Crystal, Case, Theory, Remark, Result
gas-phase reaction HfCpCl3 + Si(NH2)4 → Hf(NHSi(NH2)3)Cl3 + CpH, second reactant: a molecular model of an amino group; surface modeled: silicon nitride, ωB97X-D3(BJ), "another of the model's groups binds in the highest saddle, which may lie too low", "entropy of activation at 298 K and 1 bar (singlet pathway, from separated reactants) -199.8 J/(mol K); ΔZPE‡ (singlet, relative to separated reactants) -8.1 kJ/mol"
formation of CuOCl and N₂ from CuCl and N₂O by gas-phase O-atom transfer, -, ωB97X-D3(BJ), spin-contaminated, "entropy of activation at 298 K and 1 bar (singlet pathway, from separated reactants) -120.2 J/(mol K); ΔZPE‡ (singlet, relative to separated reactants) -6.7 kJ/mol"
the gas-phase protolysis Ir(MeCp)(chd) + CH3OH → Ir(CH3O)(chd) + MeCpH, "MeCpH: 1-methylcyclopentadiene, chd: 1,3-cyclohexadiene", ωB97X-D3(BJ), -, "entropy of activation at 298 K and 1 bar (singlet pathway, from separated reactants) -159.6 J/(mol K); ΔZPE‡ (singlet, relative to separated reactants) -11.0 kJ/mol"
gas-phase reaction HCl + Si(NH2)(OSiH3)3 → NH3 + SiCl(OSiH3)3, second reactant: a molecular model of an amino group on oxide; surface modeled: silicon oxynitride, ωB97X-D3(BJ), -, "entropy of activation at 298 K and 1 bar (singlet pathway, from separated reactants) -178.2 J/(mol K); ΔZPE‡ (singlet, relative to separated reactants) 23.3 kJ/mol"
the gas-phase reaction Al(CH3)3 + cyclo[NHSiH2NHSiH2] → Al(cyclo[NSiH2NHSiH2])(CH3)2 + CH4, second reactant: a molecular model of a silazane ring of two Si; surface modeled: silicon nitride, ωB97X-D3(BJ), a structure keeps a stray imaginary mode, "entropy of activation at 298 K and 1 bar (singlet pathway, from separated reactants) -173.4 J/(mol K); ΔZPE‡ (singlet, relative to separated reactants) -2.1 kJ/mol"
silyl-transfer reaction TaBr₅ + SiH₄ → Ta(SiH₃)Br₄ + HBr in the gas phase, -, ωB97X-D3(BJ), -, "entropy of activation at 298 K and 1 bar (singlet pathway, from separated reactants) -122.0 J/(mol K); ΔZPE‡ (singlet, relative to separated reactants) -2.6 kJ/mol"
gas-phase oxidative addition Ir(EtCp) + HI → IrH(EtCp)I, -, ωB97X-D3(BJ), -, "triplet-path activation entropy from the free reactants (298 K, 1 bar) -134.9 J/(mol K); ZPE(TS) − ZPE(separated reactants) for the triplet channel 2.1 kJ/mol"
gas-phase oxidative addition Rh(acac)(CO) + N2H4 → Rh(acac)(NH2)2(CO), acac: acetylacetonate, ωB97X-D3(BJ), spin-contaminated, "entropy of activation at 298 K and 1 bar (singlet pathway, from separated reactants) -168.6 J/(mol K); ΔZPE‡ (singlet, relative to separated reactants) -5.3 kJ/mol"
gas-phase protolysis Ir(EtCp)(cod) + CH3OH → Ir(CH3O)(cod) + EtCpH, "EtCpH: 1-ethylcyclopentadiene, cod: 1,5-cyclooctadiene", ωB97X-D3(BJ), -, "entropy of activation at 298 K and 1 bar (singlet pathway, from separated reactants) -176.5 J/(mol K); ΔZPE‡ (singlet, relative to separated reactants) -6.4 kJ/mol"
gas-phase ligand exchange SiH3N(CH3)2 + Al(C2H5)3 → SiH3CH2CH3 + Al(N(CH3)2)(C2H5)2, -, ωB97X-D3(BJ), -, "entropy of activation at 298 K and 1 bar (singlet pathway, from separated reactants) -222.8 J/(mol K); ΔZPE‡ (singlet, relative to separated reactants) 14.2 kJ/mol"
silyl-transfer reaction AlH(CH₃)₂ + Si₂H₆ → Al(SiH₃)(CH₃)₂ + SiH₄ in the gas phase, -, ωB97X-D3(BJ), -, "entropy of activation at 298 K and 1 bar (singlet pathway, from separated reactants) -170.0 J/(mol K); ΔZPE‡ (singlet, relative to separated reactants) 12.5 kJ/mol"
gas-phase reaction Si(CH3)3(NHSi(CH3)3) + B(OH)(OSiH3)2 → Si(CH3)3(OB(OSiH3)2) + Si(CH3)3(NH2), second reactant: a molecular model of boron's hydroxyl; surface modeled: silica, ωB97X-D3(BJ), -, "entropy of activation at 298 K and 1 bar (singlet pathway, from separated reactants) -209.1 J/(mol K); ΔZPE‡ (singlet, relative to separated reactants) 8.8 kJ/mol"
gas-phase conversion of RhCl(CO)₂ to Rh(HCOO)(CO)₂ via protonolysis by HCOOH with release of HCl, -, ωB97X-D3(BJ), -, "entropy of activation at 298 K and 1 bar (singlet pathway, from separated reactants) -181.7 J/(mol K); ΔZPE‡ (singlet, relative to separated reactants) -7.9 kJ/mol"
the gas-phase silylation InF3 + SiH4 → In(SiH3)F2 + HF, -, ωB97X-D3(BJ), -, "entropy of activation at 298 K and 1 bar (singlet pathway, from separated reactants) -122.9 J/(mol K); ΔZPE‡ (singlet, relative to separated reactants) -3.7 kJ/mol"
bimolecular gas-phase exchange NbF₅ + BCl₃ → NbClF₄ + BCl₂F, -, ωB97X-D3(BJ), -, "entropy of activation at 298 K and 1 bar (singlet pathway, from separated reactants) -163.5 J/(mol K); ΔZPE‡ (singlet, relative to separated reactants) 1.4 kJ/mol"
bimolecular gas-phase exchange In(CH₃)₃ + SiH₂Cl₂ → In(CH₃)₂Cl + SiH₂ClCH₃, -, ωB97X-D3(BJ), -, "entropy of activation at 298 K and 1 bar (singlet pathway, from separated reactants) -192.2 J/(mol K); ΔZPE‡ (singlet, relative to separated reactants) 7.8 kJ/mol"